Simulation summary

According to r²SCAN, a regular Si-O bond near the interface of SiO2 on relaxed Si0.25Ge0.75(001) (0.4 Å into the Si0.25Ge0.75 from interface 1, total charge 0, reaction: Si-O + H2 → Si-H + H-O) (remark: one path at one site in one model; the products have a lower arrangement; not checked against measurements) has a back-reaction barrier, Eb,rev of 0.85 eV and a reaction energy of 1.36 eV. According to r²SCAN+rVV10, a surface O atom (bonded to 3 Zr, and to Si of the adsorbate; 0.8 Å below the adsorbate-free surface's top heavy atom) beside intact adsorbed SiHCl3 on hydroxylated monoclinic ZrO2(-111), with 4.5 bridging OH per nm² (coverage 0.75 per nm²) (remark: at best metastable, as a reacted form is lower; a bond of the surface opens) has a minimum O–Zr bond length of 2.29 Å, a longest O–Zr bond length of 2.34 Å and an oxygen–silicon bond distance to the adsorbate of 1.77 Å. According to PBE0-D3(BJ)//ωB97X-D3(BJ), the product complex of the gas-phase protolysis Ni(Me-amd)2 + HCOOH → Ni(Me-amd)(HCOO) + HMe-amd (singlet; HMe-amd: N,N'-dimethylacetamidine, Me-amd: N,N'-dimethylacetamidinate) (remark: not checked against measurements) has a H_rel (298 K, separated reactants as zero) of -116.7 kJ mol⁻¹. At the ωB97M-V/SMD//B3LYP-D4 level, the Si–O scission in SiF3–OAl(OH)3⁻ by OH⁻ in aqueous solution (cluster model for Al-bearing silicate) (associative attack at 1 molar etchant, with 3 more water molecules included explicitly) (remark: this method missed its lab check; continuum solvation is poor at so high a charge; includes the metal's uptake of water; the metal may hold too few waters; forms with a further bridge, which can be much lower, were left out) shows a G_rel of the reactant complex (RC) at 25 °C, with the infinitely separated reactants set to zero of 16.0 kJ mol⁻¹, a relative Gibbs energy of intermediate 1 (adduct, 25 °C, separated reactants = 0) of 41.4 kJ mol⁻¹, a ΔG(IM2) relative to isolated reactants (adduct, T = 25 °C) of -42.0 kJ mol⁻¹, a Gibbs energy ΔG of transition state 3 (involving 2 hydrogen transfers) at 25 °C referenced to the reactants at infinite separation of 23.6 kJ mol⁻¹, a Gibbs free energy of the third intermediate (adduct) relative to the separated reactants at 25 °C of 2.2 kJ mol⁻¹ and a ΔG‡ of TS4 measured from the separated reactants (Si–O bond-forming step, 25 °C) of 24.5 kJ mol⁻¹. At the DD-PBE0 level, vacant O site in amorphous In–Ga–Zn oxide (In:Ga:Zn = 1:1:4) (realization no. 4 of the 156-atom cell) (remark: a learned potential made the glass; not checked against measurements; corrected for the glass's own relaxation) shows a long-range migration barrier from the lowest-energy site, charge state +2 of 1.47 eV. According to DD-RSH-CAM, a Mg_Ba center in rhombohedral barium titanate has a closest magnesium–oxygen distance, charge state +2 of 2.00 Å, an off-center displacement of Mg (charge state +2) of 0.85 Å, a closest magnesium–oxygen distance, charge state 0 of 2.02 Å and an off-center displacement of Mg (charge state 0) of 1.11 Å. At the HSE level, a C dangling bond with three Si neighbors and an added F atom near the polar 4H-SiC/SiO2 interface in model 2 (1.0 Å into the 4H-SiC from its (000-1) carbon-face interface with SiO2 (interface 2)) (remark: one site in one model; the site was built around H, so may be tight; a lower structure may be missing; not checked against measurements) shows a binding energy of F (positive for bound) referenced to the F interstitial 7.2 Å deep in 4H-SiC, EF at the valence-band maximum of 4H-SiC of 3.54 eV, a ΔEb (positive if bound) with respect to F_i 7.2 Å deep in the 4H-SiC, EF at midgap(4H-SiC) of 3.83 eV and a binding energy (positive if bound) relative to interstitial F 7.2 Å into the 4H-SiC, Fermi level at the CBM of 4H-SiC of 0.71 eV. According to r²SCAN ΔSCF on r²SCAN+rVV10 geometries, a C atom (in C3H9Si; bonded to 3 H and Si; one of 3 alike) of reacted SiMe3(NHSiMe3) (split into C3H9Si (on Si) and C3H10NSi (on Si)) on clean NiSi(010) surface (indexed in Pnma with b as the shortest axis) (adsorbed at a surface density of 0.44 × 10¹⁴ per cm²) (remark: not checked against measurements; the thin slab distorts; the surface is metastable, as it has a lower form; other products may be lower) has a core-level C 1s binding-energy shift (relative to C bonded to 3 H and Si in gaseous SiMe3(NHSiMe3), after adding the adsorbate-free surface's work function) of -0.93 eV, an initial-state part of the C 1s shift (relative to C bonded to 3 H and Si in gaseous SiMe3(NHSiMe3), after adding the adsorbate-free surface's work function) of 0.89 eV and a final-state (screening) part of the C 1s shift (relative to C bonded to 3 H and Si in gaseous SiMe3(NHSiMe3), after adding the adsorbate-free surface's work function) of -1.82 eV.